Y2SSe2 (space group Immm)
functional: r²SCAN
density: 4.377 g/cm³
mean distance to the nearest neighbour: 2.798 Å
lattice constant a: 3.987 Å
lattice constant b: 5.672 Å
lattice constant c: 12.34 Å
mean distance from the Y site to its 6 nearest neighbours: 2.820 Å

Hf5SnSe12 (space group F222)
functional: PET-OMat-S (machine-learned potential)
formation energy: -1.09 eV per atom

NaBeSb (space group P4/nmm)
functional: GGA-PBEsol
lowest optical phonon at the zone centre (negative if imaginary): 16.38 cm⁻¹

Rh2CdPb3 (space group Fmmm)
functional: PET-MAD-S 1.6 (machine-learned potential)
volume: 23.5 Å³ per atom

Sr2SiO4 (space group Fddd)
functional: r2SCAN+D4
remark: doubtful
hole mass (harmonic mean over directions): 2.180 m_e

HfCl4 (space group I-42m)
functional: HSE06+D3
density: 3.054 g/cm³
mean distance to the nearest neighbour: 2.293 Å
lattice constant a: 5.642 Å
lattice constant c: 10.94 Å
mean distance from the Hf site to its 4 nearest neighbours: 2.293 Å
observed: HfCl4 (P2/c): density 3.9 g/cm³

Sc6Sn2O (space group Fm-3m)
functional: r²SCAN
lattice constant a: 8.963 Å
density: 4.826 g/cm³
mean distance to the nearest neighbour: 2.437 Å

vacancy-ordered double perovskite Rb2SnBr6
functional: HSE
formation energy: -1.37 eV per atom

Ruddlesden-Popper Ba2SnO4 (space group I4/mmm), +1.5% uniaxial strain along [100]
functional: r²SCAN
lowest optical phonon at the zone centre (negative if imaginary): 88.71 cm⁻¹
mean lattice thermal conductivity at 300 K: 5.419 W/(m K)
lattice thermal conductivity across the c axis at 300 K: 5.934 W/(m K)
lattice thermal conductivity along the c axis at 300 K: 4.388 W/(m K)
mean lattice thermal conductivity at 300 K with a single isotope of each element: 5.444 W/(m K)

P2Se (space group P2_1/m)
functional: r2SCAN+D3(BJ)
volume: 21.0 Å³ per atom

TaZnAl (space group P4/nmm)
functional: HSE
calculated band gap: 0.00 eV

chalcopyrite AgAlSe2 (space group I-42d), at 2 GPa
functional: r²SCAN
calculated smallest direct gap: 1.886 eV
observed: AgAlSe2 (chalcopyrite, I-42d) at ambient pressure: band gap 2.55 eV

ordered Sr0.5Ca0.5O2 (space group C2), ε_biax = -3% in the (001) plane
functional: r²SCAN
longest distance from Sr to its first shell of neighbours: 2.575 Å
strain normal to the (001) plane: 2.806 %

C3IN (space group P2_1/m)
functional: r2SCAN0
calculated smallest direct gap: 5.306 eV

LaCoZn (space group P-6m2)
functional: r²SCAN
remark: doubtful: a missing or small moment may come from starting with too little spin, or none; without LO-TO splitting
highest zone-center phonon: 212 cm⁻¹

A15 Nb3Pt (space group Pm-3n)
functional: MS0
formation energy: -0.50 eV per atom

TaC (space group P-62m), in the unit cell of TaN
functional: r²SCAN
remark: without LO-TO splitting
highest zone-center phonon: 892 cm⁻¹

AgCu2PS4 (space group Pmn2_1), ε_biax = +0.8% in the (001) plane
functional: HSE
calculated smallest direct gap: 2.552 eV

KAgTiF6 (space group P312)
functional: GGA-PBEsol
volume: 17.4 Å³ per atom

YScZnAg (space group P4mm)
functional: TPSS
density of states within about 0.2 eV of the Fermi level: 0.980 states/eV per atom
mean Fermi velocity: 2.509 10⁵ m/s

Ti6CN5 (space group P-6m2)
functional: HSE
remark: doubtful
density of states within about 0.4 eV of the Fermi level: 0.217 states/eV per atom
spin polarisation near the Fermi level: 34.52 %

AlInSi2O7 (space group C2)
functional: r2SCAN+rVV10
remark: doubtful
hole mass (harmonic mean over directions): 2.251 m_e

Nb3W2Mo (space group P2/m)
functional: HISS
calculated band gap: 0.00 eV

V6Mo3MnCr2 (space group Cmmm), +2.4% uniaxial strain along [010], other dimensions held
functional: HSE12s+SOC
density of states within about 0.4 eV of the Fermi level: 0.614 states/eV per atom